DFT results

Q: What does r2SCAN meta-GGA give for Ni<sub>4</sub>CoSi<sub>10</sub> [I4/m] (+3% shear, axes [001] and [100])?
A: The near-Fermi-level density of states (DOS, window half-width ≈ 0.4 eV) is 0.201 states/eV per atom, the strain energy per atom is 4.273 meV atom⁻¹ and the shear component of the stress tensor is 3.638 GPa.

Task: estimate the DFT (PBEsol) result for Al<sub>4</sub>CoLa [Pmma].
Answer: near-Fermi-level density of states (DOS, window half-width ≈ 0.4 eV) 0.305 states/eV per atom

Task: estimate the rev-vdW-DF2 result for NbBiTe4 [P21/m].
Answer: near-Fermi-level density of states (DOS, window half-width ≈ 0.4 eV) 0.661 states/eV per atom

Task: estimate the DFT-LDA result for Mn4Ni3Pd [Im-3m] (+1% biaxial strain in the (111) plane).
Answer: near-Fermi-level density of states (DOS, window half-width ≈ 0.4 eV) 0.879 states/eV per atom, largest atomic spin magnetic moment 3.095 Bohr magnetons, strain energy per atom 2.617 meV atom⁻¹ and mean in-plane stress σ<sub>∥</sub> (positive = tensile) 3.940 GPa

Task: estimate the rSCAN result for PtTi<sub>6</sub>ZrSi<sub>8</sub> [Pm] (uniaxially strained by +2.25% along [001]).
Answer: near-Fermi-level density of states (DOS, window half-width ≈ 0.4 eV) 0.484 states/eV per atom

Task: estimate the DFT (PBEsol) result for Sn<sub>2</sub>WZrS<sub>8</sub> [C2/m] (+2.25% shear, axes [010] and [001]).
Answer: near-Fermi-level density of states (DOS, window half-width ≈ 0.4 eV) 0.384 states/eV per atom

Q: What does PW91 give for Mo<sub>3</sub>Sb<sub>7</sub> [Im-3m] (at a pressure of 1 GPa) (remark: doubtful)?
A: The near-Fermi-level density of states (DOS, window half-width ≈ 0.4 eV) is 0.722 states/eV per atom.

Q: What does r2SCAN meta-GGA give for VNbTa<sub>4</sub>N<sub>6</sub> [P-6] (at a pressure of 2.5 GPa)?
A: The near-Fermi-level density of states (DOS, window half-width ≈ 0.4 eV) is 0.163 states/eV per atom.

Task: estimate the DFT (PBE) result for NbZrGe<sub>2</sub> [Immm].
Answer: near-Fermi-level density of states (DOS, window half-width ≈ 0.4 eV) 0.464 states/eV per atom

Q: What does DFT (PBEsol) give for Nb<sub>2</sub>CN [P-3m1] (P-3m1-ordered, unlike-pair fraction 8%)?
A: The near-Fermi-level density of states (DOS, window half-width ≈ 0.4 eV) is 0.390 states/eV per atom.

Task: estimate the GFN1-xTB (tight binding) result for Nb2WMoSe8 [Pmm2] (+1% biaxial strain in the (010) plane).
Answer: near-Fermi-level density of states (DOS, window half-width ≈ 0.4 eV) 0.616 states/eV per atom, strain energy per atom 1.606 meV atom⁻¹ and mean in-plane stress σ<sub>∥</sub> (positive = tensile) 1.174 GPa

Q: What does r2SCAN meta-GGA give for Al3B5Sb8 [P3m1]?
A: The near-Fermi-level density of states (DOS, window half-width ≈ 0.4 eV) is 0.351 states/eV per atom.